DFT results

crystal; space group; system; functional; result
tetragonal Sr2Y5As5; I4/mmm, tetragonal; -; r²SCAN; "crystallographic density Dx 4.63 g cm⁻³; energy above the convex hull of competing phases 21 meV atom⁻¹; crystal binding energy relative to isolated atoms 4.70 eV per atom; D(EF) 0.22 per eV per atom"
rock-salt LaSe; Fm-3m; -; GGA-PBEsol; "electrical resistivity due to phonon scattering at room temperature along the least resistive direction 17.37 uOhm cm; electrical resistivity anisotropy ratio (max/min) 1.00; electron-phonon resistivity at 77 K in the Ziman approximation 3.36 uOhm cm; phonon-limited (1/ρ)(dρ/dT) at room temperature 0.35 % per K; Drude relaxation time at room temperature 9.3 fs; plasma frequency (PBEsol) 5.50 eV"
MgRh3SiB; P-62m; -; r²SCAN; "crystallographic density Dx 8.23 g cm⁻³; energy above the convex hull of competing phases 57 meV atom⁻¹; crystal binding energy relative to isolated atoms 5.53 eV per atom; D(EF) 0.18 per eV per atom"
orthorhombic MoBeGe; Cmcm, orthorhombic; element: Ge; PET-OMAD, harmonic (on a structure that the potential relaxed and DFT didn't); "lowest Γ-point optical phonon frequency from a machine-learned potential (negative if imaginary) 142 cm-1; highest Γ-point phonon frequency without LO-TO splitting (machine-learning potential) 821 cm-1; lowest cell-doubling zone-boundary phonon frequency (MLIP, imaginary modes shown as negative) 85 cm-1; wavenumber of the largest imaginary mode from a machine-learned force field (written as negative, 0 if absent) 0 cm-1; phonon ω_max (MLIP) 828 cm-1; average phonon frequency from a machine-learning interatomic potential 316 cm-1"
Tl2YCuSe3; R3m; element: Cu; PET-OMAD, harmonic (on a structure that the potential relaxed and DFT didn't); "lowest Γ-point optical phonon frequency from a machine-learned potential (negative if imaginary) 33 cm-1; highest Γ-point phonon frequency without LO-TO splitting (machine-learning potential) 209 cm-1; lowest cell-doubling zone-boundary phonon frequency (MLIP, imaginary modes shown as negative) 20 cm-1; wavenumber of the largest imaginary mode from a machine-learned force field (written as negative, 0 if absent) 0 cm-1; phonon ω_max (MLIP) 237 cm-1; average phonon frequency from a machine-learning interatomic potential 102 cm-1"
tetragonal LiAlF4; I-4m2, tetragonal; -; r²SCAN; cell volume per atom 11.0 Å³/atom
trigonal ordered Ta0.5Nb0.5SCl; P3m1, trigonal; -; perturbation theory for the Raman spectrum (r2SCAN, on vdW-DF-cx's modes); "scattering efficiency S of the strongest band at Raman shifts above 50 cm⁻¹ 4581.7 10⁻⁹ per cm and steradian; differential Raman cross-section per unit volume summed over all non-LO lines above 50 cm⁻¹ 12924.3 10⁻⁹ per cm and steradian; strongest-peak-to-total Raman area ratio A_peak/A_total 35 %"
Zr2AsPo2; R-3m; -; r2SCAN+rVV10; "crystallographic density Dx 8.20 g cm⁻³; energy above the convex hull of competing phases -30 meV atom⁻¹; crystal binding energy relative to isolated atoms 5.00 eV per atom; D(EF) 0.38 per eV per atom"
orthorhombic GaSeCl; Pca2_1, orthorhombic; -; HSE06+D3; theoretical bandgap 3.97 eV
Li6Zn2O5; C2/m; -; HSE; theoretical lowest direct bandgap 4.46 eV
trigonal Ca2Tl5N; P-3m1, trigonal; -; PET-MAD, harmonic, on a structure that the potential relaxed and DFT didn't; "lowest Γ-point optical phonon frequency from a machine-learned potential (negative if imaginary) -3 cm-1; highest Γ-point phonon frequency without LO-TO splitting (machine-learning potential) 423 cm-1; lowest cell-doubling zone-boundary phonon frequency (MLIP, imaginary modes shown as negative) -9 cm-1; wavenumber of the largest imaginary mode from a machine-learned force field (written as negative, 0 if absent) -9 cm-1; phonon ω_max (MLIP) 476 cm-1"
rhombohedral ZnAl2S4; R-3m, rhombohedral; gap: HSE06, wavelength: 589, thickness: 500; r2SCAN with independent particles and HSE06's gap, at 589 nm; "index of refraction at λ = 589 nm (if hν is below the direct bandgap) 2.35; Δn at 589 nm (for hν < direct Eg) 0.076"